Simulation summary

At the r2SCAN+rVV10 level, a neutral missing phosphorus atom (9-fold site) in NbCoP in #157 (27-atom supercell) shows a density of states within about 0.4 eV of the Fermi level of 0.645 states/eV per atom.
According to TPSS, Fe8MnSi15 in #107 has a density of states within about 0.4 eV of the Fermi level of 0.351 states/eV per atom, a spin polarisation near the Fermi level of 14.11 % and a largest spin moment on one atom of 3.245 μB.
At the r2SCAN+SOC level, Zr2TiAl3 in #194 shows a density of states within about 0.4 eV of the Fermi level of 0.858 states/eV per atom.
At the HISS level, Bi substituting for Sc in BaScO3 in Pm-3m (1 in 8) shows a density of states within about 0.4 eV of the Fermi level of 0.532 states/eV per atom.
At the HSEsol level, Al4Zr2C5 in #12 shows a density of states within about 0.4 eV of the Fermi level of 0.109 states/eV per atom.
At the PBEsol level, a neutral nickel-on-iron antisite defect in Fe4Pt4Ni5 in #2 (26-atom supercell) (remark: doubtful: it relaxed to a cell whose proportions differ from the given one's by over 8%) shows a density of states within about 0.4 eV of the Fermi level of 0.950 states/eV per atom, a spin polarisation near the Fermi level of -44.40 %, a net spin moment of the cell of 30.34 μB and a largest spin moment on one atom of 2.951 μB.
According to optB88-vdW, Hf2AlGe4 in #115 has a density of states within about 0.4 eV of the Fermi level of 0.279 states/eV per atom.
At the r2SCAN level, ZrSn3S5BrTe2 in #8 (closely spaced impurity pair) shows a density of states within about 0.4 eV of the Fermi level of 0.245 states/eV per atom.
According to HSE06, tungsten at the scandium position (3-fold site) in Sc3C2Sb in #194 (1 of 18 replaced) (remark: doubtful: the cells may differ in a second way, such as a distortion that only some of them made, so their differences needn't come from the stated change) has a density of states within about 0.4 eV of the Fermi level of 0.227 states/eV per atom.
According to HSE06, hafnium at the niobium position in NbNi2 in #227 (1 of 8 replaced) has a density of states within about 0.4 eV of the Fermi level of 0.642 states/eV per atom, a spin polarisation near the Fermi level of 5.16 % and a largest spin moment on one atom of 0.695 μB.
According to AM05, SrLaRu2Ge2 in P4mm has a density of states within about 0.4 eV of the Fermi level of 0.647 states/eV per atom.
According to r2SCAN+SOC, a neutral missing copper atom in CaScCu2Ga2 in #164 (36-atom supercell) has a density of states within about 0.4 eV of the Fermi level of 0.488 states/eV per atom.
According to PBEsol, Sr2Ga3Al in #187 has a density of states within about 0.4 eV of the Fermi level of 0.501 states/eV per atom.
At the PBEsol level, a neutral missing sulfur atom (5-fold site) in FeCo8S8 in #225 (34-atom supercell) shows a density of states within about 0.4 eV of the Fermi level of 0.726 states/eV per atom, a spin polarisation near the Fermi level of -6.41 % and a largest spin moment on one atom of 0.286 μB.
According to AM05, Zr4CoNiPt2 in Pm has a density of states within about 0.4 eV of the Fermi level of 0.806 states/eV per atom.
At the rev-vdW-DF2 level, TiSn2TaS8 in #10 (remark: doubtful) shows a density of states within about 0.4 eV of the Fermi level of 0.285 states/eV per atom.
At the PBEsol level, LaPd2GeSb in #67 shows a density of states within about 0.4 eV of the Fermi level of 0.430 states/eV per atom.
According to SCAN+rVV10, MnIr3 in P63/mmc (remark: not the ground state) has a density of states within about 0.4 eV of the Fermi level of 0.907 states/eV per atom, a spin polarisation near the Fermi level of 54.84 % and a largest spin moment on one atom of 2.838 μB.
At the LDA level, indium at the silicon position (site 4 of 4) in Sn2GeSi2 in #44 (In doping level: 12.5%) shows a density of states within about 0.4 eV of the Fermi level of 0.149 states/eV per atom.
According to PBEsol, a neutral palladium self-interstitial in LaYPd4Al2 in #187 (32-atom supercell) has a density of states within about 0.4 eV of the Fermi level of 0.539 states/eV per atom.
At the PBEsol level, V4AgGaC2 in P-6m2 shows a density of states within about 0.4 eV of the Fermi level of 0.568 states/eV per atom.
According to TM, lead at the silver position in TiMo5IrAg in #25 (1 of 4 replaced) has a density of states within about 0.4 eV of the Fermi level of 0.985 states/eV per atom.
At the MS-PBEl level, cobalt at the platinum position (site 5 of 5) in Pt7Cu5 in #25 (Co doping level: 14.3%) shows a density of states within about 0.4 eV of the Fermi level of 0.637 states/eV per atom, a spin polarisation near the Fermi level of -10.49 %, a net spin moment of the cell of 2.463 μB and a largest spin moment on one atom of 2.097 μB.
At the rev-vdW-DF2 level, Sn2Si6C7Ge in #8 shows a density of states within about 0.4 eV of the Fermi level of 0.067 states/eV per atom.
According to r2SCAN+rVV10, sulfur at the selenium position (site 2 of 2) in La8GeSe7 in #139 (1 of 14 replaced) has a density of states within about 0.4 eV of the Fermi level of 0.514 states/eV per atom.
According to PBEsol, a neutral missing titanium atom in TiCo4Al3 in #139 (32-atom supercell) has a density of states within about 0.4 eV of the Fermi level of 0.524 states/eV per atom, a net spin moment of the cell of 0.001 μB and a largest spin moment on one atom of 0.000 μB.
According to HSE06, a neutral missing tin atom (6-fold site) in Pd2AuSn4 in #166 (28-atom supercell) has a density of states within about 0.4 eV of the Fermi level of 0.318 states/eV per atom.
At the rSCAN level, La2NiN2 in #69 shows a density of states within about 0.4 eV of the Fermi level of 0.403 states/eV per atom.
According to r2SCAN+D3(BJ)-ATM, Ta4AlSi in P4/mcc has a density of states within about 0.4 eV of the Fermi level of 0.547 states/eV per atom.
At the LDA level, titanium at the ruthenium position in orthorhombic ruthenium diboride (1 of 8 replaced) shows a density of states within about 0.4 eV of the Fermi level of 0.245 states/eV per atom.
According to PBEsol, a neutral Cu-on-Ag antisite in Sc4AgCu2Al in R-3m (32-atom cell) has a density of states within about 0.4 eV of the Fermi level of 0.838 states/eV per atom.
According to HSE06, cadmium at the molybdenum position in beta-Mn-type Mo3Al2C (1 of 12 replaced) has a density of states within about 0.4 eV of the Fermi level of 0.430 states/eV per atom.